Computed values

crystal	method	shortest bond from adsorbate C to surface Mo [Å]	shortest bond from adsorbate O to surface Mo [Å]	longest C-C bond length within the adsorbate [Å]	C-O bond length within the adsorbate [Å]
CCCHCHCCHO on Mo(111)	rev-vdW-DF2	2.14	2.07	1.49	1.43